## amorphous In-Ga-Zn-O (In:Ga:Zn = 5:1:3), O atom (bonded to 3 In and 1 Zn; 2.56 Å from the defect) at an O vacancy with one H 2.5 Å away (charge -1; as H on metal; the missing O was bonded to 2 In, 1 Ga and 1 Zn; the metals nearest to the vacant site are In at 1.8 Å, In at 1.9 Å, In at 2.7 Å, In at 3.3 Å and Ga at 3.6 Å)
LAK on r2SCAN geometries results
remark: such values missed their lab check; a learned potential made the glass; it may ionize in a larger cell; metals trap two of the electrons, and in HSE06 such forms are almost never as stable as charge +1
C_Q(¹⁷O): -1.46 MHz

## (100)-oriented HfF₄ surface, reaction Hf* + F* + NH3(g) → Hf(NH2)* + HF(g) at a top Hf atom (originally bonded to 6 F), 1.52 nm² cell
HSE06-D3(BJ)//r2SCAN+rVV10 results
remark: not checked against measurements
ΔE_uptake of the ligand: 0.65 eV

## β-Si₃N₄, Mg–Si defect pair (MgSi–SiN), charge 0, spin 1/2, on the N site with 3 Si at a mean 1.73 Å, about Cs symmetry, nucleus: N with 3 Si at 1.72 to 1.77 Å, 4.57 Å from the atom with the most spin
PBEsol on HSE06 geometries results
a_iso(¹⁴N): 37.0 MHz
nitrogen-14 anisotropic hyperfine parameter (A∥ − a)/2: 3.90 MHz
e²Qq/h (¹⁴N): -1.85 MHz
net spin within the atom's Voronoi cell: 0.088 electrons

## splitting of surface-bound SiCl₃N(CH₃)₂ into surface-bound SiCl₂N(CH₃)₂ and one chlorine adatom on the nickel/silicon-terminated (010) face of NiSi (b the shortest axis, c the longest)
harmonic transition-state theory on RPBE//rev-vdW-DF2 results
remark: the reactant is unbound in this method, so this means little
lg(k_fwd/s⁻¹) at 200 °C: 3.5
lg(k_fwd/s⁻¹) at 300 °C: 4.8
lg(k_fwd/s⁻¹) at 400 °C: 5.8

## In4 cluster adsorbed on clean RuAl(110), lowest flat-lying form
PBEsol results
smallest In-In separation within the cluster: 3.10 Å
min. distance to a surface ruthenium atom: 2.65 Å
Σq_Bader over the cluster atoms: 0.70 e
net spin magnetisation of the cluster by Hirshfeld partitioning: 0.0 μB
cluster–support adhesion energy, E_adh (gas-phase cluster fixed in the adsorbed geometry as reference, positive for binding): 8.85 eV

## 4H-SiC [P6₃mc, hexagonal], Cl–N defect pair (ClC–NC), 4H polytype, charge +1, spin 1/2, on the hexagonal site of C and the hexagonal site of C, about C1 symmetry, nucleus: Si with 4 C at 1.88 to 1.90 Å and 1 Si at 2.64 Å, 2.64 Å from the atom with the most spin
DD-PBE0 on HSE06 geometries results
net spin within the atom's Voronoi cell: 0.056 electrons

## low-cristobalite SiO₂(101) (single-silanol coverage: 4.9 nm⁻²), band of the antisymmetric deformation of CH3 bonded to Al (4 modes per cell) at the reacting site after the step O-SiMe3* + AlMe3 → O-AlMe2* + SiMe4 (earlier: SiMe3(NMe2) binds at O-H and loses NMe2 as HNMe2), 1.6 nm² cell
PBEsol results
remark: such values missed their lab check in r2SCAN+rVV10; the product may have lower forms
harmonic vibrational frequency (intensity-weighted average): 1398 cm-1

## sp²-bonded amorphous BN, reaction B-N + HBr → B-Br + H-N of one molecule with one B-N bond, at one 1.44 Å bond picked as typical, with the attacked B bonded to 3 N, and the leaving N to 3 B at angles of 110° and 119° to the bond
r2SCAN+rVV10 results
remark: this method missed its lab check on reaction energies; the glass is a bond-switching model
reaction energy ΔE referenced to the isolated molecule and the bare glass, negative if favorable: 1.68 eV

## m-HfO₂, substitutional Se on the O site (SeO), charge +1, spin 1/2, on the O site with 3 Hf at a mean 2.08 Å, about C1 symmetry, nucleus: Se with 2 O at 2.44 to 2.55 Å and 4 Hf at 2.49 to 2.91 Å, part of the defect and with the most spin
r2SCAN on HSE06 geometries results
remark: this charge is never the stable one; the isotropic part lacks core polarization; in a test radical the isotropic part was over 25% off the all-electron value
isotropic ⁷⁷Se hyperfine coupling constant: 54.1 MHz
uniaxial hyperfine parameter (A∥ − A_iso)/2 of selenium-77: 312 MHz

## HfO₂ with the monoclinic P21/c structure, Ba acceptors on 6.25% of the cation sublattice, O-site vacancies (3.12%) providing charge compensation, clamped to the polar phase's (001) plane at -2% biaxial strain, in its own lowest orientation, one quasi-random Hf30Ba2O62 cell
LDA results
remark: not checked against measurements; the monoclinic phase is strongly distorted
relative energy with respect to the ferroelectric Pca2_1 film: 22.6 meV per formula unit

## Al diffusion along the Σ9 (221)[1-10] symmetric tilt grain boundary in fcc Rh
PBEsol results
remark: the same calculation in r2SCAN missed its lab check
E(substitutional Al) − E(most stable Al state there): 0.00 eV
relative energy of the substitutional Al–vacancy pair on Rh sites, referenced to the most stable Al state there: 1.35 eV
energy penalty for Al as an interstitial or interstitialcy relative to its most stable state there: 1.01 eV

## F–P bond cleavage in adsorbed PF, leaving F* and P*, on CoSi₂(110) with mixed Co/Si termination
rev-vdW-DF2 results
remark: this method missed its lab check
barrier height from the adsorbed reactant to the transition state: 0.35 eV

## polar orthorhombic (Pca21) Hf₀.₅Zr₀.₅O₂ with Ba on 3.12% of the cation sites and compensating vacancies on 1.56% of the O sites, (001) film at +2% biaxial strain, one quasi-random Zr16Hf15BaO63 cell, uniform polarization reversal with oxygen crossing the cation planes, through Pbcm
r2SCAN results
remark: not checked against measurements
transition-state energy for polarization switching, relative to the initial polar state: 168.4 meV per formula unit
relative energy of the reversed state (initial state = 0, dopants not redistributed): 1.2 meV per formula unit
½ΔP on switching, c-axis component: 70.1 μC/cm²

## the reaction TiI4* + SiCl3* → TiI3* + SiCl3I* on Si-terminated C49-TiSi2(021) (axes a < c < b)
harmonic transition-state theory on rev-vdW-DF2 results
remark: this method missed its lab check on barriers; the surface itself rearranges; the barrier may be too low, as DFT didn't follow the whole path
200 °C forward rate constant per site at unit coverages, log10(k/s⁻¹): -2.9
300 °C forward rate constant per site at unit coverages, log10(k/s⁻¹): -0.1
400 °C forward rate constant per site at unit coverages, log10(k/s⁻¹): 1.8
log10 of the reverse rate constant in s⁻¹ at 300 °C, per site at unit coverages: 6.6

## hexagonal GeO₂, substitutional Pb on the Ge site (PbGe)
r2SCAN with HSE06 band edges results
zero-phonon line for hole capture in charge state -2: 3.95 eV
Franck-Condon shift dFC for capture of a hole by a center of charge -2: 1.13 eV
average vibrational quantum for hole capture by a center of charge -2: 44 meV
ΔEb (classical, nonradiative hole capture, q = -2): 1.75 eV
PL band width W(300 K) for hole capture by the -2 state: 0.63 eV

## CH₃CH(CH₃)OH* dissociating to CH₃C(CH₃)OH* + H* on Ru(0001) at 3.1 Me-amd/nm², 1.59 nm² cell, Me-amd: N,N'-dimethylacetamidinate
RPBE//rev-vdW-DF2 results
remark: the barrier may be too high, as the path starts above the reactants' lowest state
Ea,app (from the gas-phase reactant): 3.67 eV

## CHC(CF₃)O on Ir(100)
optB88-vdW//rev-vdW-DF2 results
remark: the same calculation in rev-vdW-DF2 missed its lab check
formation energy referenced to gas-phase CH₄, H₂O, HF and H₂: 3.95 eV

## GaAlSb₂ [P4̄m2, tetragonal], Na at an interstitial site (Naᵢ), an ordered alloy
HSE06 + a hydrogenic model with r2SCAN's band mass results
remark: a lower state may be missing; spin-orbit coupling matters here, and is left out; this method missed its lab check
(+1/0) thermodynamic transition level above the valence band edge: 1.08 eV
donor ionization energy (+1/0): 0.01 eV

## InAlP₂ [P4̄m2, tetragonal], substitutional B on the P site (BP), with the pure elements as reservoirs
rev-vdW-DF2 with HSE06 band edges results
remark: not checked against measurements
formation energy with the Fermi level at midgap: 2.78 eV
lowest-formation-energy charge state at midgap: -2 e

## diamond (C), Mg–vacancy pair (MgC–VC), net spin 1 μB at charge +1 and 0 μB at charge 0
r2SCAN results
remark: the spin is unsure; may be a broken-symmetry spin state
configuration-coordinate difference ΔQ between the q = +1 and q = 0 equilibrium geometries: 0.29 amu^½ Å
largest shift in atomic position between the relaxed +1 and 0 charge states: 0.03 Å

## I2 on aluminum-terminated D0₂₃-structured ZrAl₃(110)
rev-vdW-DF2 results
remark: some starts fell apart, so it may be short-lived
shortest adsorbate-to-substrate I–Al bond distance: 2.77 Å
internal I-I bond length of the adsorbate: 3.09 Å

## cubic Y₂O₃, Si–vacancy defect pair (SiY–VO), charge +2, spin 1/2, on the Y site with 6 O at a mean 2.28 Å, about C1 symmetry, nucleus: Y with 5 O at 2.19 to 2.46 Å, with the most spin
r2SCAN on HSE06 geometries results
remark: hardly checked against measurements for such a metal; the orbital term is left out, and may be large; the isotropic part lacks core polarization
isotropic hyperfine constant a of yttrium-89: -88.3 MHz
⁸⁹Y uniaxial hyperfine constant (A∥ − a_iso)/2: -6.69 MHz

## amorphous SiOCN with 11% H (modelled as Si40O40N18C10H14), reaction Si-O + H2S → Si-SH + H-O of one molecule with one Si-O bond, at one 1.68 Å bond picked for a low product, with the attacked Si bonded to 2 O, 1 N and 1 C, and the leaving O to 2 Si at an angle of 153° to the bond
rev-vdW-DF2 on r2SCAN+rVV10 geometries results
remark: not checked against measurements; the glass is a bond-switching model
pre-reactive complex energy relative to the separated reactants (free molecule and empty glass): -0.63 eV

## interstitially incorporated O close to where an amorphous Al₂O₃ film meets bixbyite-phase In₂O₃(001), 5.0 Å into the amorphous Al2O3 from interface 1, bonded to 2 Al + 1 O at charge 0, bonded to 3 Al at charge -2, Fermi level at the VBM of bixbyite In2O3, against O2 molecules
r2SCAN results
remark: one site in one model; its depth differs with its charge; not checked against measurements
formation energy (q = -1): 2.44 eV
formation energy (q = -2): 3.60 eV